| Formula | Symmetry | Functional | Result |
|---|---|---|---|
| RbFeSbF6 | P1 | r²SCAN+U | energy above the convex hull 84 meV atom⁻¹; density 4.09 g/cm^3; formation energy with SOC -2.591 eV per atom |
| trigonal TcTl₂F₆ | No. 164 | r²SCAN | energy above the convex hull 0.0 meV atom⁻¹; cohesive energy per atom 4.08 eV per atom; density 6.95 g/cm^3; formation energy with SOC -2.288 eV per atom |
| Fr2ThI6 | Fm-3m | HSE | computed min. direct gap 3.87 eV; computed band gap with SOC 3.60 eV; computed min. direct gap (incl. SOC) 3.60 eV |
| orthorhombic SrRa₃S₄ | No. 65 | r²SCAN | bandgap (r2SCAN, SOC not included) 2.62 eV |